Simulation summary

When VZn3 [Pm-3m] (-1.5% biaxial strain in the (001) plane) is calculated with GGA-PBE, the density of states within about 0.2 eV of the Fermi level is 0.495 states/eV per atom, the mean Fermi velocity is 3.576 10⁵ m/s, the energy relative to the unstrained cell is 3.670 meV/atom and the mean in-plane stress, positive in tension is -3.014 GPa. When Ni2PAs [C2/m] (+2.4% biaxial strain in the (100) plane, other dimensions held) is calculated with r2SCAN meta-GGA, the density of states within about 0.2 eV of the Fermi level is 0.436 states/eV per atom. We ran GGA-PBE on SiGe7 [Cm, monoclinic] (ε_biax = +1% in the (010) plane) and found that its density of states within about 0.2 eV of the Fermi level is 0.028 states/eV per atom, its energy relative to the unstrained cell is 2.135 meV/atom and its mean in-plane stress, positive in tension is 1.461 GPa. When NbSnTe4 [P3m1] is calculated with LAK, the density of states within about 0.2 eV of the Fermi level is 0.706 states/eV per atom. When LiPbN (lithium lead nitride) [P42/mmc, tetragonal] is calculated with GGA-PBE, the density of states within about 0.2 eV of the Fermi level is 0.241 states/eV per atom, the shear modulus (Hill average) is 11.46 GPa, the Young's modulus (Hill average) is 32.30 GPa, the elastic constant C11 is 100.6 GPa, the elastic constant C12 is 28.83 GPa and the elastic constant C13 is 42.59 GPa. We ran PW91 on PdPt3SiGe3 [Pm, monoclinic] and found that its density of states within about 0.2 eV of the Fermi level is 0.248 states/eV per atom. We ran GGA-PBEsol on Ag5CuSn2 intermetallic [Pmm2, orthorhombic] (ε_[100] = +1.5%, uniaxial) and found that its density of states within about 0.2 eV of the Fermi level is 0.260 states/eV per atom, its energy relative to the unstrained cell is 1.170 meV/atom and its uniaxial stress, positive in tension is 1.510 GPa. We ran r2SCAN+rVV10 on PbSi2CGe2 [P3m1] (+1.6% biaxial strain in the (0001) plane) and found that its density of states within about 0.2 eV of the Fermi level is 0.218 states/eV per atom, its energy relative to the unstrained cell is 5.101 meV/atom and its mean in-plane stress, positive in tension is 2.870 GPa. When hexagonal close-packed Ru (ε_biax = +1.5% in the (10-10) plane) is calculated with GGA-PBE, the density of states within about 0.2 eV of the Fermi level is 0.875 states/eV per atom, the mean Fermi velocity is 6.103 10⁵ m/s, the energy relative to the unstrained cell is 12.23 meV/atom and the mean in-plane stress, positive in tension is 9.356 GPa. When IrNi3GeSi3 [Pm, monoclinic] is calculated with optB88-vdW, the density of states within about 0.2 eV of the Fermi level is 0.292 states/eV per atom. When Si3CSn2 [P3m1, trigonal] (ε_biax = +3% in the (0001) plane) is calculated with r2SCAN meta-GGA (remark: doubtful: the average over energy may be far from the value at the Fermi level itself, and can even change the other way), the density of states within about 0.2 eV of the Fermi level is 0.076 states/eV per atom. When LaRhPb3 [I4mm] is calculated with GGA-PBE, the density of states within about 0.2 eV of the Fermi level is 0.374 states/eV per atom. When CoMnO3 [R-3] is calculated with GGA-PBEsol, the density of states within about 0.2 eV of the Fermi level is 0.577 states/eV per atom and the largest spin moment on one atom is 2.535 μB. We ran AM05 on MnCoNi6 intermetallic [Pmm2, orthorhombic] (ε_[001] = +4.5%, uniaxial) and found that its density of states within about 0.2 eV of the Fermi level is 1.191 states/eV per atom, its spin polarisation near the Fermi level is -60.13 % and its largest spin moment on one atom is 3.237 μB. Measurements on Fe (Fm-3m) find an ordered moment of 0.7 μB (γ, for Fe, neutron diffraction). We ran r2SCAN meta-GGA on fcc Fe [Fm-3m] (remark: not the ground state) and found that its density of states within about 0.2 eV of the Fermi level is 0.812 states/eV per atom, its mean Fermi velocity is 4.338 10⁵ m/s, its spin polarisation near the Fermi level is -68.42 % and its largest spin moment on one atom is 2.847 μB. When La2WS6 (lanthanum tungsten sulfide) [R-3, rhombohedral] (under 4.5 GPa) is calculated with GGA-PBE (remark: doubtful), the density of states within about 0.2 eV of the Fermi level is 0.216 states/eV per atom.